Simulation summary

Nb₆Pt₃CuNi₂ (space group C2/m, No. 12), pressure: 10 GPa
functional: GGA-PBEsol
minimum optical phonon frequency ω_min at the Γ point (imaginary modes negative): 92.91 1/cm

Mg₂La₂Au₂Si₃Ge (space group C2, No. 5)
functional: GGA-PBEsol
minimum optical phonon frequency ω_min at the Γ point (imaginary modes negative): 65.02 1/cm

Fe₂PtPd (space group P4/mmm, No. 123), +2.4% (001) biaxial strain
functional: GGA-PBEsol
minimum optical phonon frequency ω_min at the Γ point (imaginary modes negative): 111.3 1/cm

CaPd₂Sn (space group P4/mmm, No. 123)
functional: HSE
minimum optical phonon frequency ω_min at the Γ point (imaginary modes negative): 52.11 1/cm

Sr₂Sb₂O₂S₃ (space group C2/m, No. 12)
functional: PBEsol+D3
minimum optical phonon frequency ω_min at the Γ point (imaginary modes negative): 69.00 1/cm

PbTe (space group P6₃/mmc, No. 194), +1.6% [112̄0] uniaxial strain, lateral dimensions fixed
functional: GFN1-xTB (tight binding)
minimum optical phonon frequency ω_min at the Γ point (imaginary modes negative): 47.66 1/cm

HfWNb2C4 (space group Pmmm)
functional: GGA-PBEsol
minimum optical phonon frequency ω_min at the Γ point (imaginary modes negative): 106.5 1/cm

Ba2ScO3F (space group P4/nmm), -0.8% uniaxial strain along [001]
functional: r²SCAN
minimum optical phonon frequency ω_min at the Γ point (imaginary modes negative): 44.82 1/cm

Sr₄CdHgAs₄ (space group Cm, No. 8)
functional: GGA-PBEsol
minimum optical phonon frequency ω_min at the Γ point (imaginary modes negative): 50.65 1/cm

Ti₂PtNiAl₂ (space group P6̄m2, No. 187)
functional: PET-OMat-S (machine-learned potential)
minimum optical phonon frequency ω_min at the Γ point (imaginary modes negative): 73.58 1/cm

LaScNi₂Sn₂ (space group P3̄m1, No. 164), strained +1.5% in shear between [112̄0] and [0001]
functional: HSE
minimum optical phonon frequency ω_min at the Γ point (imaginary modes negative): 89.67 1/cm

B₂NP (space group P4̄m2, No. 115)
functional: PET-OMat-S (machine-learned potential)
minimum optical phonon frequency ω_min at the Γ point (imaginary modes negative): 402.5 1/cm
average κL at 300 K: 94.49 W/m·K
κL (⊥ c, 300 K): 98.90 W/m·K
lattice thermal conductivity parallel to c (300 K): 85.69 W/m·K
κl,avg (300 K, no isotope scattering): 99.54 W/m·K